Formula, Symmetry, Functional, net magnetic moment μ [Bohr magnetons per atom]
Nb2PdSe6, #12, r²SCAN+rVV10, 0.00